Calculated properties

compound & symmetry & case & functional & remark & result \\
\hline
diamond cubic Si & Fd-3m & Se on Si's site next to interstitial F, net spin 0 μB at charge +1 and 1 μB at charge 0 & r²SCAN & it has rearranged away from the named sites; depends on the cell's size; such barriers missed their lab check, and real ones can be far lower & Marcus barrier for electron capture in charge state +1 0.02 eV \\
beta-Ga2O3 & C2/m & H_i–Va_Ga center, 4-fold O-coordinated Ga site, mean distance 1.84 Å, total magnetic moment 1 μB for q = -1 and 0 μB for q = -2, metastable configuration for q = -2 & DD-r2SCAN & the host also self-traps holes; such barriers missed their lab check, and real ones can be far lower & Marcus barrier for hole capture in charge state -2 0.54 eV \\
monoclinic InGaZnO4 & P2/m & Va_Ga–Hf_In center, cation-ordered, 6-fold O-coordinated In site at a mean 2.19 Å, total moment 0 μB (charge +2) and 1 μB (charge +1), metastable at charges +2 and +1 & HISS & the same atoms are lower as another defect; the spin is unsure; may be a broken-symmetry spin state; an unsure charge correction; such barriers missed their lab check, and real ones can be far lower & Marcus barrier for electron capture in charge state +2 0.37 eV; Marcus barrier for hole capture in charge state +1 0.00 eV \\
diamond-cubic Ge & Fd-3m & As on Ge's site next to Bi on Ge's site, net spin 0 μB at charge +2 and 1 μB at charge +1 & HSE & one charge is never the lowest (negative U); the pair isn't bound at some charges; from an extrapolated curve; such barriers missed their lab check, and real ones can be far lower & Marcus barrier for electron capture in charge state +2 0.16 eV; Marcus barrier for hole capture in charge state +1 0.24 eV \\
tetragonal SrTiO3 & I4/mcm & Ru_Ti defect, spin-polarized, total moment 2 μB at charge state +2 and 3 μB at charge state +1 & r²SCAN & depends on the cell's size; may include a distortion of the host itself; from an extrapolated curve; such barriers missed their lab check, and real ones can be far lower & Marcus barrier for electron capture in charge state +2 0.87 eV; hole capture barrier E_b (classical, CCD, initial charge state q = +1) 0.10 eV; Marcus barrier for hole capture in charge state +1 0.11 eV \\
wurtzite GaN & P63mc & Mn on Ga's site next to a vacancy of N, net spin 3 μB at charge +2 and 4 μB at charge +1 & HISS & a lower electronic state was found; such barriers missed their lab check, and real ones can be far lower & Marcus barrier for electron capture in charge state +2 2.16 eV; hole capture barrier E_b (classical, CCD, initial charge state q = +1) 0.00 eV; Marcus barrier for hole capture in charge state +1 0.00 eV \\
ZnO & - & Va_Zn–N_O center, net magnetization 1 μB (q = 0), 2 μB (q = -1), metastable geometry for q = 0 & DD-r2SCAN & one charge is never the lowest (negative U); may be a broken-symmetry spin state; the carrier's state changes on the way, so the curve is extrapolated; the carrier changes its orbital on the way; such barriers missed their lab check, and real ones can be far lower & Marcus barrier for electron capture in charge state 0 0.44 eV \\
diamond (C) & - & Ir_C defect, spin-polarized, total moment 1 μB at charge state 0 and 0 μB at charge state -1 & DD-r2SCAN & such barriers missed their lab check, and real ones can be far lower & Marcus barrier for electron capture in charge state 0 0.69 eV \\
cubic In2O3 & - & Va_In–Sn_In center, on In bonded to 6 O at 2.18 Å on average and In bonded to 6 O at 2.19 Å on average, magnetization 2 μB per cell at charge +2 and 1 μB per cell at charge +1 & r²SCAN & one charge would lose its carrier to a band; the host also self-traps holes; from an extrapolated curve; such barriers missed their lab check, and real ones can be far lower & Marcus barrier for hole capture in charge state +1 0.16 eV \\
monoclinic ZrO2 & P21/c & interstitial C, net spin 0 μB at charge +4 and 1 μB at charge +3, in a metastable form at charge +3 & HISS & one charge is never the lowest (negative U); other motions may carry the capture; such barriers missed their lab check, and real ones can be far lower & Marcus barrier for electron capture in charge state +4 0.03 eV \\
4H-SiC & P63mc & Al on Si's site, on the hexagonal site of Si, net spin 1 μB at charge 0 and 0 μB at charge -1 & HISS & from an extrapolated curve; such barriers missed their lab check, and real ones can be far lower & Marcus barrier for hole capture in charge state -1 0.02 eV \\
HfSiO4 & I41/amd & vanadium (V, which isn't a vacancy) on Hf's site, net spin 1 μB at charge 0 and 2 μB at charge -1 & DD-r2SCAN & the carrier changes its orbital on the way; such barriers missed their lab check, and real ones can be far lower & Marcus barrier for hole capture in charge state -1 0.46 eV \\
c-boron nitride & - & boron-site zinc, net spin 1 μB at charge 0 and 0 μB at charge -1 & r²SCAN & such barriers missed their lab check, and real ones can be far lower & Marcus barrier for hole capture in charge state -1 0.10 eV \\
HfZrO4 & Pc & N_i defect, spin-polarized, total moment 0 μB at charge state -1 and 1 μB at charge state -2 & HISS & one charge is never the lowest (negative U); the host also self-traps holes; from an extrapolated curve; such barriers missed their lab check, and real ones can be far lower & Marcus barrier for hole capture in charge state -2 0.18 eV \\
beta-Si3N4 & P63/m & Si_N–Mg_Si center, on N bonded to 3 Si at 1.74 Å on average, magnetization 0 μB per cell at charge +3 and 1 μB per cell at charge +2 & DD-r2SCAN & it has rearranged away from the named sites; one vibration describes it poorly; such barriers missed their lab check, and real ones can be far lower & Marcus barrier for electron capture in charge state +3 1.95 eV; hole capture barrier E_b (classical, CCD, initial charge state q = +2) 2.09 eV; Marcus barrier for hole capture in charge state +2 0.76 eV \\
anatase TiO2 & I41/amd & Mg on Ti's site, net spin 2 μB at charge +2 and 1 μB at charge +1 & HSE & the same atoms are lower as another defect; the carrier changes its orbital on the way; the host also self-traps holes; such barriers missed their lab check, and real ones can be far lower & Marcus barrier for hole capture in charge state +1 0.06 eV \\